Simulation summary

| formula | symmetry | system | functional | remark | result |
|---|---|---|---|---|---|
| magnesium zinc mercury selenide (Mg$_{2}$ZnHgSe$_{4}$) | Cm | - | r2SCAN | - | Debye temperature derived from elastic moduli 216.1 K |
| MoZr2N3 | P21/m | - | MACE-MPA-0 (machine-learned potential) | - | Debye temperature derived from elastic moduli 544.7 K |
| indium gallium aluminum phosphide (In$_{3}$GaAl$_{3}$P$_{7}$) | Cm | neutral P monovacancy (site 1 of 7), simulation box of 42 atoms | GAM | doubtful | net μ$_{spin}$ per cell 1 Bohr magnetons |
| W-Mn compound W$_{4}$Mn | I4/m | - | r2SCAN | - | ΔH$_{f}$ 0.14 eV atom⁻¹ |
| plutonium nickel carbide (PuNiC$_{2}$) | Amm2 | (010) face, thickness t = 6.8 Å | rVV10 | - | surface energy 2.09 J/m2 |
| hafnium zirconium nitride (Hf$_{3}$ZrN) | Pm$\bar{3}$m | - | vdW-DF-C09 | - | density of states within about 0.4 eV of the Fermi energy 0.828 states/eV per atom |
| RbLiH2Cl4 | I222 | - | HSE06 | - | ΔH$_{f}$ -1.25 eV atom⁻¹ |
| scandium silver germanide (ScAgGe) | P$\bar{6}$m2 | (11$\bar{2}$0) face, thickness t = 6.5 Å | r2SCAN | - | average distance from each atom to its closest neighbor 2.683 Å; height difference between the highest and lowest nuclei in the film 4.673 Å; minimum interatomic distance 2.601 Å |
| Ti-Nb-In compound Ti$_{2}$Nb$_{2}$In | - | (010)-oriented film, slab thickness of about 11 Å, indexed in the ordered cell, In atoms nearest the surface replaced with Al | r2SCAN | doubtful | degree of spin polarisation around E$_{F}$ 3.93 %; highest spin magnetic moment among all atomic sites 1.291 Bohr magnetons |
| V$_{4}$InC$_{2}$Sb | P$\bar{6}$m2 | (11$\bar{2}$0) face, thickness t = 7.7 Å | HSE06 | - | computed band-gap energy 0.00 eV |
| Fe-Co-Ga compound Fe$_{4}$CoGa$_{2}$ | R$\bar{3}$m | Zn at the Fe position (next to 3 Co, 7 Fe and 4 Ga), 1 in every 16 substituted | PBEsol+DMFT | - | largest local d moment surviving at long times in the paramagnet 2.131 Bohr magnetons; largest instantaneous d-shell magnetic moment 2.496 Bohr magnetons |
| gallium aluminum arsenide (GaAlAs$_{2}$) | Cm | - | optB86b-vdW | - | density of states within about 0.4 eV of the Fermi energy 0.387 states/eV per atom |
| Ti-Ru-Fe compound Ti$_{6}$RuFe | I4/mmm | - | r2SCAN | - | density of states within about 0.2 eV of the Fermi energy 1.082 states/eV per atom |
| scandium molybdenum silicide (Sc$_{2}$MoSi$_{2}$) | P4/mbm | (100) face, thickness t = 10.0 Å | PBEsol | - | surface energy 2.41 J/m2 |
| Hf-Pd-Sn compound Hf$_{2}$Pd$_{9}$Sn | P4/mmm | neutral Pd antisite on the Hf site, 24-atom supercell, referenced to the pure elements | HSE06 | doubtful: it includes the strain energy of another functional's geometry | formation energy E$_{f}$ 3.80 eV |
| Mn-Ga compound Mn$_{2}$Ga$_{5}$ | P4/mbm | (100) face, thickness t = 8.7 Å | r²SCAN+rVV10 | - | density of states within about 0.2 eV of the Fermi energy 0.425 states/eV per atom; degree of spin polarisation around E$_{F}$ -16.18 %; highest spin magnetic moment among all atomic sites 3.780 Bohr magnetons |
| Mg-Ti-Ir compound Mg$_{5}$TiIr$_{6}$ | - | (001)-oriented film, approximately 13 Å thick, {110} in cubic notation, with cadmium replacing the outermost magnesium | HSE06 | - | computed band-gap energy 0.00 eV |
| indium gallium arsenide (InGaAs$_{2}$) | R3 | neutral In monovacancy (site 2 of 2), 32-atom supercell, referenced to the pure elements | r2SCAN | - | formation energy E$_{f}$ 2.45 eV |
| CsRbBi2S4 | C2 | Ge substituting for Bi (site 2 of 2), 12.5% Ge | r2SCAN | - | computed largest gap near E$_{F}$ 2.087 eV; computed HOMO-LUMO energy gap ΔE$_{HL}$ 0.000 eV |
| NiCN$_{2}$ | Cmcm | O at the N position, 1 in every 16 substituted | HSE06 | - | computed HOMO-LUMO energy gap ΔE$_{HL}$ 0.870 eV; net μ$_{spin}$ per cell 1 Bohr magnetons; highest spin magnetic moment among all atomic sites 1.553 Bohr magnetons |
| Sc$_{4}$P$_{3}$Se | Pm$\bar{3}$m | - | r2SCAN | - | ΔH$_{f}$ -1.79 eV atom⁻¹ |
| barium calcium cobalt oxide (BaCaCo$_{2}$O$_{5}$) | P4/mmm | - | PET-OMat-S (machine-learned potential) | - | volume 12.8 Å^3/atom |
| indium aluminum antimonide (InAl$_{4}$Sb$_{5}$) | I$\bar{4}$m2 | - | PBEsol | - | incompressibility 52 GPa |
| Pd-Au-Zn compound Pd$_{8}$AuZn$_{2}$ | Immm | Cd at the Zn position, 1 in every 6 substituted | PET-OMat-S (machine-learned potential) | - | substitution energy E$_{sub}$ 0.66 eV |
| CsClF | I4/mmm | (110) face, thickness t = 12.0 Å | LDA | - | ionization potential (IP) 6.21 eV |
| Ti-Nb-Al compound TiNbAl | P6$_{3}$/mmc | - | PBEsol | - | elastic constant C$_{33}$ 317.1 GPa; elastic constant C$_{44}$ 67.04 GPa; Poisson's ratio ν$_{H}$ in the Hill approximation 0.267; polycrystalline longitudinal sound velocity 6.707 km s⁻¹; speed of sound (shear waves, polycrystal) 3.781 km s⁻¹; Debye temperature derived from elastic moduli 493.8 K |
| Pt-Pd compound Pt$_{5}$Pd$_{3}$ | P4/mmm | neutral Pt monovacancy (site 2 of 3), 32-atom simulation cell, Pt-rich chemical potentials | r2SCAN | - | formation energy E$_{f}$ 0.76 eV |
| AgInSn | F-43m | Ga substituting for In, 1 in 8 | r2SCAN | - | lattice parameter a 6.641 Å; mean distance between the dopant and its 4 nearest neighbours 2.804 Å; change in average atomic volume -1.185 % |
| BaAu$_{2}$GeTe$_{4}$ | I222 | - | PBEsol | doubtful: it relaxed to a cell whose proportions differ from the given one's by over 8% | ΔH$_{f}$ -0.47 eV atom⁻¹ |
| Zr3SeS | Cmcm | - | PET-MAD-S 1.6 (machine-learned potential) | - | ΔH$_{f}$ -1.32 eV atom⁻¹ |
| Zn4SeS2Te | I-4 | - | PBEsol | - | polycrystalline longitudinal sound velocity 4.619 km s⁻¹; speed of sound (shear waves, polycrystal) 2.443 km s⁻¹; Debye temperature derived from elastic moduli 290.6 K |
| Ca6CuPdGa6Sn4 | P-62m | - | PBEsol | - | density of states within about 0.4 eV of the Fermi energy 0.319 states/eV per atom |